{"formula": "β-Si3N4", "case": "v_N-Hf_Si, charge-state-specific ground-state geometry", "xc": "HSE06", "remark": "not checked against measurements", "transition level above valence band (0/-1) [eV]": 2.94, "pressure coefficient of the transition level's height above the valence band (0/-1) [meV/GPa]": 13, "pressure coefficient of the transition level's depth below the conduction band (0/-1) [meV/GPa]": 1}
{"formula": "bare WC(0001), ending in W", "case": "ordered monolayer of the phosphonic acid C10H6F17O3P (R-PO(OH)2 → RPO3H* + ½ H2, R = 1H,1H,2H,2H-perfluorodecyl), 2.28 × 10¹⁴ molecules/cm², 1 per cell", "xc": "optB88-vdW on rev-vdW-DF2 geometries", "remark": "this kind of calculation missed its lab check; such changes were mostly too negative; noisy by about 0.05 eV", "change in work function on coating [eV]": -1.66}
{"formula": "Si0.5Ge0.5(100)-(2×1), with one Cl on each dimer atom", "case": "etch step (*Si)SiCl3 + HCl(g) → *SiH + SiCl4(g) (HCl breaking the last Si-Si back bond; once the site has reacted with 2 HCl), at the Si that starts bonded to Cl at 2.04, Cl at 2.04, Cl at 2.04 and Si at 2.38 Å, whose 2.38 Å bond breaks, 1.22 nm² cell", "xc": "HSE06-D3(BJ)//r²SCAN+rVV10 with a ωB97M-V cluster correction", "remark": "not checked against measurements; includes the strain of a crowded layer; may include the relief of strain in an etched pit; one random arrangement of the alloy", "reaction energy (from the separated reactants to the separated products) [eV]": -1.22, "reaction energy (from the separated reactants to the adsorbed products, before desorption) [eV]": -1.71, "desorption energy of the gaseous product [eV]": 0.49}
{"formula": "HfZrO4", "sg": "Pc", "case": "La on Zr's site next to Ta on Hf's site, polar orthorhombic phase, Hf and Zr in alternate (001) planes, charge -1, spin 1/2, about C1 symmetry, nucleus: Zr with 7 O at 2.04 to 2.26 Å, 3.45 Å from the atom with the most spin", "xc": "DD-PBE0 on HSE06 geometries", "net spin on the atom (in its Voronoi cell) [electrons]": 0.011}
{"formula": "amorphous oxide of Ga and Zn in the atomic ratio 1:2", "case": "O atom (bonded to 4 Zn at 1.90 to 2.07 Å), defect-free, melt-quenched sample 6", "xc": "HSE06 on r²SCAN geometries", "remark": "such values missed their lab check; a learned potential made the glass", "quadrupole coupling C_Q of ¹⁷O [MHz]": 1.54}
{"formula": "cubic Y2O3", "sg": "No. 206", "case": "point defect Si_Y, charge +2, spin 1/2, on the Y site with 6 O at a mean 2.28 Å, about C1 symmetry, nucleus: O with 1 Si at 1.68 Å and 3 Y at 2.48 to 2.78 Å, 2.75 Å from the atom with the most spin", "xc": "PBEsol on HSE06 geometries", "isotropic ¹⁷O hyperfine coupling a [MHz]": -5.24, "axial ¹⁷O hyperfine coupling b (A∥ = a + 2b) [MHz]": -14.6, "quadrupole coupling eQVzz/h of ¹⁷O [MHz]": -3.24, "net spin on the atom (in its Voronoi cell) [electrons]": 0.093}
{"formula": "ligand redistribution In(CH3)3(g) + SiCl(CH3)3(g) → In(CH3)2Cl(g) + Si(CH3)4(g)", "xc": "transition-state theory with Eckart tunneling on PW6B95-D3(BJ)//ωB97X-D3(BJ)", "remark": "not checked against measurements", "log10 of the rate constant in cm³ molecule⁻¹ s⁻¹ (100 °C, high-pressure limit)": -33.1, "log10 of the rate constant in cm³ molecule⁻¹ s⁻¹ (200 °C, high-pressure limit)": -29.5, "log10 of the rate constant in cm³ molecule⁻¹ s⁻¹ (300 °C, high-pressure limit)": -27.1, "log10 of the rate constant in cm³ molecule⁻¹ s⁻¹ (400 °C, high-pressure limit)": -25.4}
{"formula": "AlN(10-10) fully covered with Al–NH2 and N–H groups (one adsorbate per top-layer Al or N)", "case": "band of the antisymmetric N-H stretch of hydrogen-bonded NH2 bonded to Al and Hf (one mode per cell) at the reacting site after the step N-H* + N-Hf(NH2)3* → (N)2Hf(NH2)2* + NH3 (earlier: HfCl4 binds at N-H and loses Cl as HCl, then NH3 replaces the grafted group's Cl with NH2, releasing HCl (three times)), simulation cell of 0.9 nm²", "xc": "PBEsol", "remark": "the product may have lower forms", "mean length of the stretching bonds [Å]": 1.038}
{"formula": "amorphous Zr2Al2O7 network", "case": "reaction Zr-O + NH3 → Zr-NH2 + H-O of one molecule with one Zr-O bond, representative Zr–O bond of 2.17 Å, attacked Zr 7-coordinated by O, leaving O bonded to 1 Al and 2 Zr at 97° and 107° to the bond, product state", "xc": "r²SCAN+rVV10", "remark": "a learned potential made the glass; other bonds change too; the attacked bond doesn't fully break", "distance from the attacked Zr to the leaving O [Å]": 2.38, "distance from the attacked Zr to the molecule's N [Å]": 2.61, "distance from the molecule's N to the transferred H [Å]": 3.66, "distance from the leaving O to the transferred H [Å]": 0.98}
{"formula": "Ti", "sg": "No. 194", "case": "freestanding 1.27 nm thick membrane with (10-10) surface orientation, made, 10 atomic layers, Ti termination top and bottom, bulk-truncated d_12 = 0.85 Å", "xc": "RPBE on rescaled r²SCAN geometries", "remark": "functionals differ widely on its moments", "density of states at the Fermi level [states/(eV atom)]": 1.23}
{"formula": "near-interface Zn_Si in a-SiO2/a-InGaZnO4 (model 2)", "case": "a-SiO2 side, 0.9 Å from interface 2, site with 4 O nearest neighbors", "xc": "HSE06", "remark": "one site in one model; shallow levels aren't counted; includes a wider rearrangement of the stack", "stable charge with the Fermi level at the VBM of amorphous InGaZnO4 [e]": -1, "stable charge with the Fermi level at the CBM of amorphous InGaZnO4 [e]": -2}
{"formula": "wurtzite GaN", "sg": "P63mc", "case": "P on N's site next to interstitial Ga, net spin 0 μB at charge +3 and 1 μB at charge +2, in a metastable form at charge +2", "xc": "r2SCAN", "remark": "one charge is never the lowest (negative U); such values missed their lab check", "relaxation energy (charge +3, from the geometry of charge +2) [eV]": 0.64, "Huang Rhys factor (charge +3, from the geometry of charge +2)": 16, "effective phonon energy (charge +3, along the +3/+2 configuration coordinate) [meV]": 35, "effective phonon energy (charge +2, along the +3/+2 configuration coordinate) [meV]": 33, "emission width at 0 K (hole capture at charge +2) [eV]": 0.41}
{"formula": "amorphous oxide of In and Ga in the atomic ratio 1:5", "case": "Ga atom (bonded to 4 O; 3.62 Å from the defect) at interstitial H (charge -1; as a hydroxyl; nearest metals Ga at 2.5 Å, Ga at 2.6 Å, Ga at 2.8 Å, Ga at 3.0 Å and Ga at 3.2 Å)", "xc": "r2SCAN", "remark": "not checked against measurements; a learned potential made the glass; metals trap two of the electrons, and in HSE06 such forms are almost never as stable as charge +1; includes a lasting rearrangement of the glass; without the cell's charged background, about 0.2 eV higher per unit of positive charge; with the core hole its sign may differ", "initial-state Ga 1s binding-energy shift (relative to its element's mean in the defect-free film) [eV]": -0.73, "initial-state Ga 1s binding-energy shift (relative to the same atom without the defect) [eV]": -0.23}
{"formula": "amorphous In-Ga-Zn oxide (In:Ga:Zn = 1:1:2)", "case": "O atom (bonded to 1 In, 1 Ga and 1 Zn at 1.80 to 2.10 Å) (the higher in coupling of 2 such), defect-free, quenched sample 8", "xc": "r2SCAN", "remark": "such values missed their lab check; a learned potential made the glass", "quadrupole coupling C_Q of ¹⁷O [MHz]": 4.65, "field-gradient asymmetry η": 0.49}
{"formula": "InAlP2 (P-4m2) with 1.56% of the P sites occupied by S (3.4×10²⁰ cm⁻³)", "case": "long-range-ordered alloy, regularly spaced neutral dopants, constrained to the pristine r2SCAN cell, no SO coupling", "xc": "TASK on r²SCAN geometries", "remark": "not checked against measurements", "shift on doping of the lowest level into which the conduction band edge splits [eV]": -0.136, "spectral weight of the lowest level into which the conduction band edge splits [%]": 28, "shift on doping of the second-lowest level into which the conduction band edge splits [eV]": 0.007, "spectral weight of the second-lowest level into which the conduction band edge splits [%]": 70}
{"formula": "amorphous In-Ga-Zn oxide (In:Ga:Zn = 10:1:1)", "case": "O atom (neighbours Ga at 1.88 Å (which has 4 O), In at 2.10 Å (6 O), In at 2.25 Å (5 O), Zn at 2.44 Å (5 O); 3.33 Å from the defect) at an O vacancy (charge +2; the missing O was bonded to 3 In and 1 Ga; nearest metals Ga at 2.0 Å, In at 2.3 Å, In at 2.4 Å, In at 2.9 Å and In at 3.5 Å)", "xc": "LAK on r²SCAN geometries", "remark": "such values missed their lab check; a learned potential made the glass; includes a lasting rearrangement of the glass", "quadrupole coupling C_Q of ¹⁷O [MHz]": 4.02, "field-gradient asymmetry η": 0.35}
{"formula": "SiH3SiH2 adsorbed on the NiSi (010) facet terminated by nickel and silicon (b axis shortest, c axis longest)", "xc": "rev-vdW-DF2", "net Bader charge on the adsorbate [e]": -0.25, "work function change on adsorption (one adsorbate per 1.16 nm²) [eV]": -0.26}
{"formula": "Mo at the coincidence interface of Ir(111) with Ti-terminated TiN(111)", "case": "one solute atom per 1.02 nm², matched at 16:13 surface cells, rotated by 13.9°, TiN strained by 0.8% and 0.8%", "xc": "RPBE", "remark": "not checked against measurements; an idealized interface, with no sites tried inside the TiN", "segregation energy from a substitutional site in bulk Ir (negative if bound) (most stable site) [eV]": 0.18}
{"formula": "AlH(CH3)2 adsorbate on Al-terminated Al3Ta(110) bearing 17.2 F atoms nm⁻²", "case": "A = 1.4 nm²", "xc": "r²SCAN+rVV10//rev-vdW-DF2", "remark": "the same calculation in rev-vdW-DF2 missed its lab check on clean surfaces; the surface itself rearranges; an adsorbed state may be short-lived; it may split as it lands; the layer has a lower arrangement that the search missed; may include a further rebuilding of the surface; the layer is metastable", "adsorption energy (negative if bound) [eV]": -0.55}
{"formula": "α-quartz SiO2", "sg": "No. 154", "case": "v_O-C_Si, total magnetization (μB): 0 for q = +2, 1 for q = +1, metastable minimum for q = +2", "xc": "DD-r²SCAN", "remark": "one charge is never the lowest (negative U); one vibration describes it poorly; such values missed their lab check", "Huang Rhys factor (charge +2, from the geometry of charge +1)": 62, "effective phonon energy (charge +2, along the +2/+1 configuration coordinate) [meV]": 36, "Huang Rhys factor (charge +1, from the geometry of charge +2)": 57, "effective phonon energy (charge +1, along the +2/+1 configuration coordinate) [meV]": 49, "emission width at 0 K (hole capture at charge +1) [eV]": 0.78}
{"formula": "monolayer GaSe-type InS on a polar α-In2Se3-type In2S3 monolayer", "case": "1×1 on 1×1 cells, the polar layer strained to fit, as the polar layer's dipole switches from away from GaSe-type InS to toward it", "xc": "r²SCAN+rVV10", "remark": "not checked against measurements", "change in energy [meV/Å²]": 0.51, "change in the electrostatic potential step (vacuum above minus below) [V]": 3.219, "change in the mean electrostatic potential at GaSe-type InS's atoms relative to the polar layer's [V]": 1.583}
{"formula": "Zn(C2H5)2* to Zn(C2H5)* + C2H5* conversion on an acac-precovered Ir(111) surface (3.1 acac per nm²)", "case": "1.61 nm² cell, acac: acetylacetonate", "xc": "r²SCAN+rVV10//rev-vdW-DF2", "remark": "the same calculation in rev-vdW-DF2 missed its lab check on clean surfaces' barriers; the layer has a lower arrangement that the search missed; the layer rearranges into a higher form than its reference, and a lower one may exist; the search may have missed a lower arrangement of the layer; getting through the layer probably has a higher barrier", "energy of the transition state relative to the gas-phase reactant [eV]": -0.43}
{"formula": "ligand redistribution TaI5(g) + GeH4(g) → TaHI4(g) + GeH3I(g)", "xc": "transition-state theory with Eckart tunneling on ωB97M-V//ωB97X-D3(BJ)", "remark": "not checked against measurements", "log10 of the reaction probability per collision (100 °C, high-pressure limit)": -14.2, "log10 of the reaction probability per collision (200 °C, high-pressure limit)": -12.1, "log10 of the reaction probability per collision (300 °C, high-pressure limit)": -10.7, "log10 of the reaction probability per collision (400 °C, high-pressure limit)": -9.7}
{"formula": "α-quartz GeO2", "sg": "No. 152", "case": "point defect Al_i, in the lowest-energy configuration along its migration path", "xc": "PBEsol", "remark": "a rival form or path lies close; not checked against measurements", "relaxation volume (charge +3, Fermi level at the valence band top) [Å³]": 0.0, "relaxation volume (charge +3, Fermi level at the conduction band bottom) [Å³]": 15.0}
{"formula": "amorphous indium gallium zinc oxide with an atomic ratio of In:Ga:Zn = 3:1:1", "case": "In atom (bonded to 6 O; to 5 O without the defect; 3.12 Å from the defect) at an O vacancy holding two H (charge +2; as one H on metal and a hydroxyl; the missing O was bonded to 4 In; nearest metals In at 2.1 Å, In at 2.5 Å, In at 2.6 Å, In at 3.1 Å and In at 3.7 Å)", "xc": "r2SCAN", "remark": "not checked against measurements; a learned potential made the glass; without the cell's charged background, about 0.2 eV higher per unit of positive charge; with the core hole its sign may differ", "initial-state In 1s binding-energy shift (relative to its element's mean in the defect-free film) [eV]": 0.36, "initial-state In 1s binding-energy shift (relative to the same atom without the defect) [eV]": -0.09}
{"formula": "amorphous oxide of In and Zn in the atomic ratio 5:1", "case": "O atom (bonded to 4 In at 2.11 to 2.33 Å), defect-free, melt-quenched sample 6", "xc": "HSE06 on r²SCAN geometries", "remark": "such values missed their lab check; a learned potential made the glass", "quadrupole coupling C_Q of ¹⁷O [MHz]": 2.55}
{"formula": "intact Hf–O bond close to the HfSiO4/Si(001) interface", "case": "1.4 Å into the amorphous HfSiO4 from interface 1, the upper (001) face of Si against HfSiO4, total charge 0, reaction: Hf-O + H2 → Hf-H + H-O", "xc": "r²SCAN + transition-state theory with a kT/h prefactor", "remark": "one path at one site in one model; not checked against measurements", "log10 of the zero-point-corrected forward rate per second (at 125 °C)": -20.9, "log10 of the zero-point-corrected forward rate per second (at 400 °C)": -6.9, "log10 of the zero-point-corrected reverse rate per second (at 125 °C)": 10.2, "log10 of the zero-point-corrected reverse rate per second (at 400 °C)": 11.6}
{"formula": "amorphous Ga-Zn oxide (Ga:Zn = 1:5)", "case": "O atom (neighbours Zn at 1.92 Å (which has 4 O), Zn at 1.97 Å (4 O), Ga at 1.99 Å (5 O), Zn at 2.08 Å (4 O)), defect-free, quenched sample 1, 1 eV broadening, energy scale calibrated to ZnO's measured peak", "xc": "r²SCAN with half a core hole", "remark": "such values missed their lab check; a learned potential made the glass", "onset of the O K-edge absorption (where the cross-section reaches 0.25 Mb) [eV]": 532.31, "centroid of the O K-edge absorption (over 528 to 548 eV) [eV]": 539.12, "peak energy of the O K-edge absorption (1st of 5 peaks) [eV]": 534.0, "peak energy of the O K-edge absorption (2nd of 5 peaks) [eV]": 535.8, "peak energy of the O K-edge absorption (3rd of 5 peaks) [eV]": 537.9, "peak energy of the O K-edge absorption (4th of 5 peaks) [eV]": 540.6}
{"formula": "zirconium(IV) carbide", "sg": "Fm-3m", "case": "Mn replacing C", "xc": "PBEsol on r²SCAN geometries", "remark": "not checked against measurements", "solution energy (against bulk Mn and diamond) [eV]": 5.94}
{"formula": "initially bare Cu(100), after adsorbing 15.8 F per nm²", "case": "1.01 nm² cell", "xc": "r²SCAN+rVV10", "remark": "a rebuilt layer, which a real surface needn't reach; from a provisional projection", "mean ICOHP of the intact back bonds to Cu before the modification (lifted surface Cu bonded to 4 F of the added atoms) [eV]": -1.08, "mean ICOHP of the intact back bonds to Cu after the modification (lifted surface Cu bonded to 4 F of the added atoms) [eV]": -0.06}
{"formula": "Bi_1 on Al(100)", "xc": "r²SCAN+rVV10", "remark": "this method missed its lab check on metal adatoms", "adsorption energy from the free atom (negative if bound) [eV]": -3.311}
{"formula": "amorphous oxide of Ga and Zn in the atomic ratio 2:1", "case": "O atom (neighbours Ga at 1.86 Å (which has 4 O), Zn at 2.01 Å (4 O), Zn at 2.06 Å (4 O), Zn at 2.15 Å (4 O); 2.42 Å from the defect) at an O vacancy (charge +2; the missing O was bonded to 2 Ga and 1 Zn; nearest metals Zn at 1.9 Å, Ga at 2.5 Å, Ga at 2.8 Å, Ga at 2.8 Å and Ga at 3.2 Å)", "xc": "r2SCAN", "remark": "such values missed their lab check; a learned potential made the glass", "quadrupole coupling C_Q of ¹⁷O [MHz]": -2.88, "field-gradient asymmetry η": 0.48}